Simulation summary

formula, case, functional, remark, "F binding energy (positive if bound) relative to interstitial F 3.3 Å into amorphous Si₂N₂O, Fermi level at the VBM of Si [eV]", "F binding energy (positive if bound) relative to interstitial F 3.3 Å into amorphous Si₂N₂O, Fermi level at mid-gap of Si [eV]", "energy gained by binding F, relative to interstitial F 3.3 Å into a-Si₂N₂O, for EF at the Si conduction-band edge [eV]"
"N_2O≡Si• dangling bond with added F, near the Si₂N₂O/Si(001) interface", 3.5 Å into the amorphous Si2N2O from interface 1, r²SCAN, "one site in one model; the site was built around H, so may be tight; a lower structure may be missing; not checked against measurements", 3.78, 3.40, 3.02